Calculated properties

With r2SCAN+U shifted to the HSE06 gap, we obtain for AlMnO8W2 (Pc, no. 7) a long-wavelength refractive index of 2.44, an electronic dielectric constant of 5.93, a refractive index n (λ = 589 nm) of 2.56, a birefringence Δn at long wavelengths of 0.098, a Δn at 589 nm of 0.233 and an E_onset (direct absorption, α = 1/μm) of 1.57 eV.